Computed values

non-crystalline Ga-Zn oxide of metal composition Ga:Zn = 5:1, O atom (bonded to 3 Ga; 3.63 Å from the defect) at interstitial H (charge +1; as a hydroxyl; nearest metals Ga at 2.3 Å, Ga at 2.4 Å, Ga at 2.7 Å, Ga at 2.9 Å and Ga at 3.0 Å)
functional: r2SCAN
remark: not checked against measurements; a learned potential made the glass; without the cell's charged background, about 0.2 eV higher per unit of positive charge; with the core hole its sign may differ
initial-state oxygen 1s core-electron binding energy minus its mean value in the film without defects: 0.26 eV
O 1s BE shift (initial state only, same atom, defective minus pristine): 0.19 eV